Computed values

At the PBE+D4 level, a free-standing 2D crystal of Bi2InSbTe6 shows a formation energy per atom of -0.1 eV atom⁻¹.
According to MACE-MPA-0+D3(BJ) (machine-learned potential), KYS2 (space group R-3m) has a formation energy per atom of -2.0 eV atom⁻¹.
At the LDA level, CuZnS2 (space group P-6m2) (remark: doubtful: it includes the strain energy of another functional's geometry) shows a formation energy per atom of -0.3 eV atom⁻¹.
According to MS2, lanthanum lutetium oxide (LaLuO3) (space group P3m1) (remark: doubtful: it includes the strain energy of another functional's geometry) has a formation energy per atom of -3.4 eV atom⁻¹.